| Formula | System | Theory | Length of the new Si-O bond in the product [Å] |
|---|---|---|---|
| α-cristobalite SiO₂(101) at a hydroxyl coverage of 4.9 nm⁻² (one OH per silanol Si) | reaction OH* + tBuOH → OtBu* + H2O (surface group's replacement), periodic cell with a 1.63 nm² cross section | r2SCAN+rVV10 | 1.61 |